First-principles data

formula; symmetry; system; method; remark; result
atomic Ru(ads) on the Ru/Si-terminated (211) plane of CsCl-type RuSi; -; ideal bulk-truncated surface; DFT (PBEsol); "the same calculation in r2SCAN missed its lab check on pure metals' adatoms; its lowest form is Ru on Si's site plus Si adatom; uses lower magnetic states in which it wasn't relaxed; this ideal face wouldn't be stable in equilibrium"; "migration energy along [01-1] 1.94 eV; Ea of diffusion ∥ [01-1], formation energy included, stoichiometric crystal at 300 °C 3.89 eV; ΔE_mig (∥ [01-1], relative to lowest metastable state on path) 1.70 eV"
atomic F adsorbed on Pt(111), with a quarter layer of O in fcc hollows (2×2); -; coverage 0.94 per nm²; RPBE; not checked against measurements; "E_ads (negative for stable adsorption) -2.70 eV; adsorption energy referenced to half a gas-phase F2 molecule -1.72 eV"
the reaction Si3H8* + I* → SiH3SiH2SiH2* + HI* on Sc/Si-terminated ScSi(010) (axes c < a < b); -; -; r²SCAN+rVV10//rev-vdW-DF2; "the same calculation in rev-vdW-DF2 missed its lab check; the program warned about an electronic state; only an estimate, as no saddle converged"; barrier height from the separately adsorbed reactants 2.82 eV
beta-silicon nitride; P6_3/m; substitutional boron impurity at the silicon site, overall spin moment 1 μB when the defect charge is 0, 0 μB when it is -1; DD-r²SCAN; -; "acceptor level (0/-) above Ev 1.41 eV; acceptor level (0/-) below Ec 5.54 eV"